DFT results

RbNaYF₅ in C2/c, no. 15; r²SCAN + SOC; valence-band spin-splitting energy: 0.00 meV; valence-band spin-splitting strength α_v: 0.00 eV Å; energy separation of the spin-split conduction bands: 0.00 meV; spin-splitting parameter α of the conduction band: 0.00 eV Å
Sc₂CoAl₄Ge₂ in I4/mmm, no. 139; r²SCAN; V_zz(Ge): 0.70 ×10²¹ V/m²; η of the EFG at Ge: 0.00; Ge quadrupolar coupling magnitude: 3.31 MHz; max. NQR freq. (Ge): 0.552 MHz